1. amorphous SiO2 with 4.1 OH per nm², MoCl5 adsorbed on a full inhibitor layer of phenol (bound by phenol + OH* → C6H5O* + H2O; 4.1 per nm²), 1.45 nm² cell: r2SCAN+rVV10 (remark: one patch of a glass that a learned potential made; the slab has a lower form) minimum Cl(molecule)–H(inhibitor) distance 2.77 Å, height of the precursor Mo atom above the topmost heavy atom of the undisturbed layer 0.4 Å, adsorbate net charge from Bader analysis -0.17 e